Within DFT-r2SCAN, La₂ScHfP₄ [P2/m] is found to have a lanthanum 5d occupation number per atom of 2.1, a lanthanum 4f occupation number per atom of 0.2, a barycentre of the filled part of the La 4f band referenced to the Fermi energy of -2.13 eV, a scandium 3d occupation number per atom of 1.7, a barycentre of the filled part of the Sc 3d band referenced to the Fermi energy of -2.66 eV and a hafnium 5d occupation number per atom of 2.8.
Rh5Ir2Pt [I4/mmm] was studied in DFT-r2SCAN, where its ρ × λ (worst axis) equals 5.53 ×10⁻¹⁶ Ω m².
orthorhombic PrCrO₃ was studied in r2SCAN+U, where its average Bader volume of Pr equals 16.1 Å^3, its average Bader volume of Cr equals 7.4 Å^3 and its average Bader volume of O equals 11.6 Å^3.
Within DFT-r2SCAN, Ba₈Pd₂Pt [C2/m] is found to have a ρ × λ (worst axis) of 67.2 ×10⁻¹⁶ Ω m².
Within DFT-r2SCAN, Ce5AgSn3 [P63/mcm] is found to have a logarithmic volume derivative of the magnetic moment of 0.11 and a bulk modulus (K) of 50.2 GPa.
ScVRh2Sb2 [Pmn21] was studied in DFT-r2SCAN, where its magnetic moment per atom equals 0.00 μB per atom.
Ca₂EuBi₂ [P3̄m1] was studied in DFT-HSE06, where its calculated lowest direct bandgap equals 1.30 eV.
Within r2SCAN+rVV10, Y₈GeTe₃S₃ [R3̄m] is found to have a NN Y–S separation of 2.73 Å, a NN Y–Ge separation of 2.83 Å and a NN Y–Te separation of 3.07 Å.
La₇Pt₂In₂ [Imm2] was studied in DFT-r2SCAN, where its DOS(E_F) equals 1.02 per eV per atom.
Ta₃SiN [Cmcm] was studied in DFT-r2SCAN, where its imaginary dielectric function ε_2 (interband only) at 0.5 eV equals 67, its imaginary dielectric function ε_2 (interband only) at 0.75 eV equals 59, its imaginary dielectric function ε_2 (interband only) at 1 eV equals 45, its imaginary dielectric function ε_2 (interband only) at 1.25 eV equals 38, its imaginary dielectric function ε_2 (interband only) at 1.5 eV equals 32 and its imaginary dielectric function ε_2 (interband only) at 2 eV equals 21.
Within DFT-r2SCAN, Ta₁₁W [Cmmm] is found to have an elastic stiffness C11 of 306 GPa, an elastic stiffness C12 of 155 GPa, an elastic stiffness C13 of 170 GPa, an elastic stiffness C22 of 305 GPa, an elastic stiffness C23 of 168 GPa and an elastic stiffness C33 of 289 GPa.
Within r2SCAN + spin-orbit coupling, AgAl₂Te₃I [Cm] is found to have an E_g (r2SCAN+SOC) of 1.59 eV.